Calculated properties

Calculations on zinc-blende aluminum antimonide with r2SCAN+D4 yield a TO(Γ) frequency of 318 cm⁻¹. Experiment gives AlSb (F-43m) a zone-centre TO phonon of 319 cm⁻¹ (single crystal, 300 K, p-type, infrared reflectivity).